Formula & Space group & System & Method & Remark & Result \\
\hline
monoclinic Cs$_{2}$Hg$_{2}$Br$_{2}$I$_{3}$Cl & Pm & +1.6% uniaxial strain along [001] & HSE06 hybrid DFT & doubtful: it relaxed to a cell whose proportions differ from the given one's by over 8% & volume 49.8 Å³ per atom \\
Pt4Cu2Se3S3 & P3m1 & - & MACE-MPA-0 (machine-learned potential) & without LO-TO splitting & highest zone-center phonon frequency 315 cm⁻¹ \\